formula & system & functional & remark & weakening of adsorption relative to the clean surface (positive if weaker) [eV] \\
\hline
AlH$_3$(N(CH$_3$)$_3$) adsorbed on Ru(0001) precovered with 5.9 Cl per nm² & surface cell area 1.02 nm² & r²SCAN+rVV10//rev-vdW-DF2 & the same calculation in rev-vdW-DF2 missed its lab check on clean surfaces; it may split as it lands & 0.79 \\